bixbyite Y₂O₃, calcium substituting for yttrium adjacent to hafnium substituting for yttrium, charge +1, spin 1/2, on the Y site with 6 O at a mean 2.28 Å and the Y site with 6 O at a mean 2.28 Å, about C1 symmetry, nucleus: Y with 6 O at 2.17 to 2.53 Å, 2.53 Å from the atom with the most spin; DD-PBE0 on HSE06 geometries (remark: the isotropic part lacks core polarization); isotropic hyperfine constant a of yttrium-89: 8.17 MHz; anisotropic ⁸⁹Y hyperfine parameter b (A∥ = a + 2b): -2.14 MHz